Calculated properties

We ran DFT (PBEsol) on a neutral O vacancy (next to 1 Mo and 1 V) in TiV2MoO10 (space group P4) (28-atom cell, from the pure elements) (remark: doubtful) and found that its defect formation energy is 4.2 eV.

When KNa2P (space group Pmmn) is calculated with PET-OMat-S (machine-learned potential) (remark: without LO-TO splitting), the top optical phonon is 221 cm-1.

When Hf2Se3 (space group P2_1/m) is calculated with r2SCAN+D3(BJ), the density of states within about 0.2 eV of the Fermi level is 0.239 states/eV per atom.

We ran r2SCAN meta-GGA on CuSn2(111) surface (space group Fm-3m) (t_film = 11.1 Å) and found that its mean distance to the nearest neighbour is 2.746 Å, its distance between the film's outermost nuclei is 9.263 Å and its shortest distance between two atoms is 2.711 Å.

We ran DFT (PBEsol) on Co8Cu (space group I4/mmm) and found that its transverse speed of sound in a polycrystal is 3.365 km/s and its elastic Debye temperature is 511.2 K.

We ran PBEsol+DMFT on Fe5Pt2Ni (space group Pbam) and found that its largest lasting moment of a d shell in the paramagnet is 2.416 μB and its largest instantaneous moment of a d shell is 2.709 μB.

We ran DFT (PBEsol) on C2Mo3N2Ta(11-20) surface (space group P-6m2) (t_film = 5.8 Å) and found that its work function is 4.1 eV.

We ran r2SCAN meta-GGA on Ga2RaSe6Si (space group P1) and found that its calculated widest gap near the Fermi level is 2.791 eV and its calculated gap between filled and empty levels is 2.791 eV.

When a (110)-oriented film of MgPd2Zr (ca. 9 Å thick, outermost magnesium exchanged for zinc) is calculated with r2SCAN meta-GGA (remark: doubtful), the density of states within about 0.2 eV of the Fermi level is 0.619 states/eV per atom.

We ran DFT (PBEsol) on RuTa5W4(110) surface (space group P4/mmm) (t_film = 4.5 Å) and found that its work function is 4.7 eV.

When neutral antisite Cu on the Mg sublattice (CuMg) in CuMg2Pt5 (space group I4/mmm) (32 atoms per supercell, pure elements as reference) is calculated with DFT-LDA (remark: doubtful: it includes the strain energy of another functional's geometry), the defect formation energy is 2.1 eV.

When BiCsNa2(10-11) surface (space group P-3m1) (t_film = 8.9 Å) is calculated with DFT-LDA (remark: doubtful: it includes the strain energy of another functional's geometry), the surface energy is 0.3 J/m2.

When In2PSb (space group P-3m1) is calculated with HSE06 hybrid DFT, the density of states within about 0.4 eV of the Fermi level is 0.352 states/eV per atom.

When a Cd-for-Al substitution (CdAl) in AlCu2Ta (space group P4mm) (1/8 substitution) is calculated with r2SCAN meta-GGA, the density of states within about 0.4 eV of the Fermi level is 0.390 states/eV per atom.

We ran PET-MAD-S 1.6 (machine-learned potential) on MgScY (space group P4/nmm) and found that its bulk modulus is 42 GPa.

We ran r2SCAN meta-GGA on Al2As4Ga3Sb(010) surface (space group Cm) (t_film = 6.1 Å) and found that its electron affinity is 4.8 eV.

When wurtzite MnSe(10-10) surface (t_film = 3.6 Å) is calculated with SCAN+rVV10 (remark: not the ground state; doubtful: it includes the strain energy of another functional's geometry), the surface energy is 0.5 J/m2.

When Ga2In3PSb4(11-20) surface (space group R3m) (t_film = 6.6 Å) is calculated with r2SCAN meta-GGA, the mean distance to the nearest neighbour is 2.646 Å, the distance between the film's outermost nuclei is 5.258 Å and the shortest distance between two atoms is 2.388 Å.

We ran r2SCAN+rVV10 on a nanosheet of PtSe6Sn2 (space group P-31m) (4-layer-thick film) and found that its ionization energy is 6.1 eV.

When the (010) surface of Ga4P3Sb (space group Cm) (4.0 Å film) is calculated with HSE06 hybrid DFT, the surface energy is 0.5 J/m2.

When OsRu3Se4Te4 (space group C2/m) is calculated with HSE06 hybrid DFT, the calculated band gap is 0.6 eV.

When a (11-20)-oriented film of AsAuBi2 (approximately 10 Å thick, indexed in the ordered unit cell, with Cu on the outermost Au sites) is calculated with DFT (PBEsol), the calculated band gap is 0.0 eV.

When Al2C2MnMo3(11-20) surface (space group P3m1) (t_film = 5.9 Å) is calculated with PBEsol+DMFT, the largest lasting moment of a d shell in the paramagnet is 2.567 μB and the largest instantaneous moment of a d shell is 2.973 μB.

When Ga2Rh2Y (space group P4/nmm) is calculated with PET-OMAD-S (machine-learned potential), the volume is 17 Å³/atom.

We ran PET-MAD-S 1.6 (machine-learned potential) on LiAgLu2Te4 (space group P2/m) and found that its volume is 28 Å³/atom.

When CoPTi(001) surface (space group Pnma) (t_film = 10.2 Å) is calculated with r2SCAN meta-GGA, the mean distance to the nearest neighbour is 2.312 Å, the distance between the film's outermost nuclei is 9.002 Å and the shortest distance between two atoms is 2.165 Å.

When Hf2Pt2S3Se5 (space group P3m1) is calculated with rVV10, the calculated gap between filled and empty levels is 0.136 eV.

We ran MACE-MPA-0 (machine-learned potential) on B substituting for C (site 6 of 6) in Ge3Si5C6 (space group P1) (1 in 12) and found that its substitution energy is -0.1 eV.

When AgAu4Ni (space group P4/mmm) is calculated with MACE-MPA-0 (machine-learned potential), the volume is 17 Å³/atom.

We ran DFT (PBEsol) on MoN2Ta (space group P-6m2) (remark: without LO-TO splitting) and found that its top optical phonon is 611 cm-1.

We ran r2SCAN+rVV10 on Se3TeZn4 (space group I4mm) and found that its density is 5.458 g/cm³, its mean distance to the nearest neighbour is 2.526 Å, its lattice constant a is 5.802 Å, its lattice constant c is 11.32 Å, its mean distance from Te to its 4 nearest neighbours is 2.671 Å and its mean distance from Se to its 4 nearest neighbours is 2.511 Å.

When a nanosheet of Cl2Se2Zr (space group C2/m) (2-layer-thick film) is calculated with HSE06+D3, the mean distance to the nearest neighbour is 2.459 Å, the height between the outermost atoms is 10.79 Å and the mean spacing of the layers is 6.535 Å.